1. tetragonal Ca2Pt5P2 [P4/mmm], Hf-for-Ca substitution (HfCa) (16-fold site), substitution level 1/8: r2SCAN density of states within about 0.4 eV of the Fermi level 0.278 states/eV per atom
2. tetragonal V4GaPb [P4/mmm]: BLYP density of states within about 0.4 eV of the Fermi level 0.802 states/eV per atom